Calculated properties

HSE06 gives scandium replacing titanium (Sc_Ti) in orthorhombic CoPtTiW (space group Pmmm) (substituted fraction x = 1/8) a density of states N(E) averaged over approximately EF ± 0.4 eV of 0.636 states/eV per atom. r2SCAN predicts that trigonal C₂Nb₃Sn₂Ti (space group P3m1) has a density of states N(E) averaged over approximately EF ± 0.4 eV of 0.504 states/eV per atom.